Simulation summary

WC run on tetragonal YNi₂Si₂ [I4/mmm] finished: near-Fermi-level density of states (DOS, window half-width ≈ 0.2 eV) = 0.610 states/eV per atom
DFT-r2SCAN run on tetragonal AsO₂ [P4₂/mnm] finished: near-Fermi-level density of states (DOS, window half-width ≈ 0.2 eV) = 0.302 states/eV per atom
vdW-DF-cx run on rhombohedral HfZr₂Al₂N₅ [R3̄m] finished: near-Fermi-level density of states (DOS, window half-width ≈ 0.2 eV) = 0.233 states/eV per atom
RPBE run on cubic PtSi [Pm3̄m] finished: near-Fermi-level density of states (DOS, window half-width ≈ 0.2 eV) = 0.359 states/eV per atom, average band velocity magnitude at EF = 9.080 10⁵ m/s